Calculated properties

Within r2SCAN+rVV10, monoclinic Ga2 Sc7 Te2 (C2/m, #12) is found to have a B$_0$ of 72 GPa.